Calculated properties

RPBE-D3//r2SCAN+rVV10 run on Mo(CO)6 on GaN(0001) where each top Ga atom carries either NH2 (three in four) or NH3 (one in four), adsorbed without dissociation, 0.95/nm² (remark: not checked against measurements; the slab has an unscreened polarization field) finished: adsorption energy E_ads (negative = exothermic) = -0.42 eV
r2SCAN+rVV10 run on ZnO with 12.5% cation-site Al doping compensated by 6.25% cation-site vacancies in the layered-hexagonal (h-BN-type) phase, layers held planar, no applied stress, one SQS realization with cell contents Zn39Al6O48 finished: V/N_cation = 21.74 Å3, c/a lattice parameter ratio = 1.297
harmonic transition-state theory on RPBE//rev-vdW-DF2 run on *Hf(NH)I2 + *H → *Hf(NH)I + *HI on the mixed Hf/N-terminated HfN(100) surface (remark: a lower minimum lies just before the saddle; the saddle is mainly another motion than the bond's breaking; a reactant or product has no intact minimum) finished: log10 k_fwd (s⁻¹ per site, unit coverages) at 200 °C = -18.1, log10 k_fwd (s⁻¹ per site, unit coverages) at 300 °C = -12.5, log10 k_fwd (s⁻¹ per site, unit coverages) at 400 °C = -8.5
hybrid DFT (HSE06) run on zinc-blende GaAs [F-43m], Ga on As's site, net spin 0 μB at charge 0 and 1 μB at charge -1 (remark: the spin is unsure) finished: E(0/-) - E_VBM = 0.46 eV, E_CBM - E(0/-) = 0.89 eV
r2SCAN ΔSCF on r2SCAN+rVV10 geometries run on clean Co(0001), surface Co atom (bonded to H and 9 Co, and to Si of the adsorbate; 0.1 Å above the adsorbate-free surface's top heavy atom; one of 2 alike) beside the adsorbed product of the step SiH3(NiPr2) → SiH3* + NiPr2*, areal coverage of 1.19 per square nanometer (remark: its lab check passed, but had no case like this; its calibration, in a metal, may not carry over; the product may have lower forms; about the mean of a spin-split line) finished: binding energy of the Co 2p3/2 photoemission line (zero at the Fermi level, calibrated using one measured line) = 778.39 eV
r2SCAN with HSE06 band edges run on Zn7MgSe8 [F-43m], substitutional P impurity at the Zn site, site 24g of an ordered alloy, 4 Se neighbours, ⟨d⟩ = 2.46 Å finished: zero-phonon line for hole capture in charge state 0 = 1.60 eV, Franck–Condon shift for hole capture at charge 0 = 0.83 eV, average phonon energy ⟨ħω⟩ for hole trapping at a defect of charge 0 = 12 meV, lower bound on the HR factor for hole capture at charge 0 = 70.6, classical barrier ΔEb for non-radiative hole capture in the 0 charge state = 0.18 eV, full width at half maximum of the emission band at room temperature for hole capture at charge 0 = 0.49 eV
r2SCAN+rVV10 run on amorphous Zr2Al2O7, one Kr atom, at one cell's lowest site, centred 2.19 Å from the nearest atom of the undisturbed glass, closest contact Kr to O 2.61 Å, at rest (remark: a learned potential made the glass; bonds of the glass change) finished: krypton partial charge from Bader analysis = 0.00 e, maximum displacement d_max of any glass atom = 0.84 Å, strain energy E_strain of the host glass = 0.71 eV
hybrid DFT (HSE06) run on θ-alumina [C2/m], complex formed by a substitutional F impurity at the O site and a substitutional F impurity at the O site, charge -1, spin 1/2, on the O site with 3 Al at a mean 1.83 Å and the O site with 3 Al at a mean 1.79 Å, about C1 symmetry, nucleus: F with 2 Al at 1.81 to 1.82 Å, part of the defect, 3.0 Å from the atom with the most spin (remark: in a test radical the isotropic part was over 25% off the all-electron value) finished: ¹⁹F isotropic hyperfine interaction A_iso = 33.1 MHz, axial component b of the fluorine-19 hyperfine interaction (A∥ = a_iso + 2b) = 6.02 MHz
RPBE//rev-vdW-DF2 run on reaction Ni(EtCp)2* → Ni(EtCp)* + (EtCp)* on Ni/Si-terminated NiSi(111) precovered with 3.9 CH3 per nm², A = 1.54 nm² (remark: a lower path may have been missed; DFT didn't follow the whole path; the reactant is unbound in this method, so this means little) finished: activation barrier relative to the adsorbed reactant = 1.65 eV
HISS run on an O vacancy holding one H in amorphous Ga-Sn oxide (Ga:Sn = 1:1), mean over sites (remark: a learned potential made the glass; not checked against measurements; some of its traps are shallow in r2SCAN, and may ionise in a larger cell; at some sites another trap is over 1 eV lower) finished: E_CBM - E(+/-) = -0.22 eV, depth of the ε(+1/-1) transition level below the CBM, after any downhill hop at each charge = -0.39 eV
DFT (r2SCAN) run on bcc W Σ5 (210)[001] symmetrical tilt grain boundary containing N, at interstitial sites, 1.11 atoms nm⁻² of solute finished: shortest N-W contact = 2.02 Å, N solute Bader net charge = -1.58 e, grain boundary expansion relative to the clean boundary, measured along the boundary normal = 0.05 Å
LAK ΔSCF on r2SCAN geometries run on amorphous Ga-Zn mixed oxide with a molar Ga-to-Zn ratio of 2:1, Ga atom (with a share of the trapped electrons; neighbours O at 1.86, 1.87 and 1.92 Å; nearest metal Ga at 2.43 Å; 1.75 Å from the defect) at an O vacancy (charge 0; the missing O was bonded to 2 Ga and 1 Zn; nearest metals Ga at 1.4 Å, Ga at 1.7 Å, Zn at 2.3 Å, Ga at 3.1 Å and Ga at 3.1 Å) (remark: not checked against measurements; a learned potential made the glass) finished: core-electron binding energy shift ΔCEBE of Ga 2p from the Ga mean in the defect-free film = -0.62 eV
DFT (r2SCAN) run on indium at the Σ13 (431)[-111] symmetric tilt boundary of body-centered cubic Mo, 1 solute atom per 1.01 nm² (remark: this method missed its lab check) finished: segregation energy at the preferred site with respect to the substitutional position in bulk Mo (negative = exothermic) = -0.79 eV
r2SCAN+rVV10 run on AlN(10-10), with one NH2 on each top Al and one H on each top N, band of the N-H stretch of NH bonded to three Al (one mode per cell) at the reacting site after the step N-H* + N-Hf(NH2)3* → (N)2Hf(NH2)2* + NH3 (earlier: HfCl4 binds at N-H and loses Cl as HCl, then NH3 replaces the grafted group's Cl with NH2, releasing HCl (three times)), 0.9 nm² cell (remark: not checked against measurements; the product may have lower forms) finished: IR band intensity per simulation cell (electric field along the surface normal) = 10 km/mol
hybrid DFT (HSE06) run on Ba,Ta-codoped polar orthorhombic Hf0.5Zr0.5O2 (Pca2₁) with 3.12% Ba and 6.25% Ta on the cation sites, no applied stress, one SQS realization with cell contents Zr15Hf14Ta2BaO64 (remark: not checked against measurements) finished: mean electronic dielectric constant = 4.59
r2SCAN+rVV10 run on freestanding (101)-oriented HfO2 thin film 8 cation layers thick, cut from the ferroelectric orthorhombic Pca2_1 phase, polar direction c, strained +1.5% along both in-plane directions, no surface passivation (remark: not checked against measurements; it may have no barrier to the lower form; only metastable; the k-mesh can miss a band edge) finished: bulk-based EA of the positively polarized surface = 0.94 eV, EA (bulk band edge, negative polar face) = 2.55 eV